Calculated properties

dissociative electron attachment to gas-phase RhF(NH2) forming NH2⁻ and RhF by PBE0-D3(BJ)//ωB97X-D3(BJ) (remark: not checked against measurements; a ground state's spin is unsure) => thermodynamic threshold energy at 0 K 2.32 eV
gas-phase dissociative ionization e⁻ + Si(tBu)F2 → SiF2⁺ + tBu + 2 e⁻ by B2GP-PLYP-D3(BJ)//ωB97X-D3(BJ) (remark: not checked against measurements) => thermodynamic threshold energy at 0 K 12.07 eV
dissociative attachment process e + BFI → I⁻ + BF in the gas phase by ωB97M-V//ωB97X-D3(BJ) (remark: not checked against measurements) => thermodynamic threshold energy at 0 K -1.84 eV
reaction C2F5CH2OH(g) + e⁻ → CF3CF2CH2O⁺(g, rearranged) + H⁻(g) + e⁻, parent molecule: 2,2,3,3,3-pentafluoro-1-propanol by PBE0-D3(BJ)//ωB97X-D3(BJ) (remark: not checked against measurements) => thermodynamic threshold energy at 0 K 11.65 eV
gas-phase dissociative ionization e⁻ + IrCp(N2) → Ir(N2)⁺ + Cp + 2 e⁻ by B2GP-PLYP-D3(BJ)//ωB97X-D3(BJ) (remark: not checked against measurements) => thermodynamic threshold energy at 0 K 12.01 eV
gas-phase electron-impact dissociative ionization CFClBr + e⁻ → Br⁺ + CFCl + 2e⁻ by ωB97M-V//ωB97X-D3(BJ) (remark: not checked against measurements) => thermodynamic threshold energy at 0 K 13.44 eV
the gas-phase dissociative electron attachment e⁻ + ZnCl(O2CH) → Zn(O2CH)⁻ (rearranged) + Cl by B2GP-PLYP-D3(BJ)//ωB97X-D3(BJ) (remark: not checked against measurements) => thermodynamic threshold energy at 0 K 2.38 eV
gas-phase dissociative electron attachment e⁻ + AlCl(OSiMe3) → Al(OSiMe3) + Cl⁻ by B2GP-PLYP-D3(BJ)//ωB97X-D3(BJ) (remark: not checked against measurements) => thermodynamic threshold energy at 0 K -0.52 eV
the gas-phase dissociative ionization e⁻ + SiOCl(OH) → SiOCl⁺ + OH + 2 e⁻ by ωB97M-V//ωB97X-D3(BJ) (remark: not checked against measurements) => thermodynamic threshold energy at 0 K 14.52 eV
formation of the GeBr⁺/I⁻ ion pair in electron collisions with free GeBrI molecules by CCSD(T)//ωB97X-D3(BJ) (remark: not checked against measurements) => thermodynamic threshold energy at 0 K 7.02 eV
dissociative electron attachment to gas-phase TaF2(OH) forming OH⁻ and TaF2 by r2SCAN-D4//ωB97X-D3(BJ) (remark: not checked against measurements; a ground state's spin is unsure) => thermodynamic threshold energy at 0 K 3.75 eV
the gas-phase dissociative electron attachment e⁻ + MoCl2Br → MoCl2 + Br⁻ by ωB97M-V//ωB97X-D3(BJ) (remark: not checked against measurements) => thermodynamic threshold energy at 0 K 0.00 eV